[r2SCAN+rVV10] β-Si₃N₄(101̄0) (4.5 NH₂/nm², 4.5 NH/nm²) after F substitution of 1.5 NH₂/nm², 1.32 nm² supercell (remark: from a provisional projection): mean F-Si ICOHP (added F bonded to 1 Si) = -8.26 eV, mean F-Si bond order ICOBI (added F bonded to 1 Si) = 0.60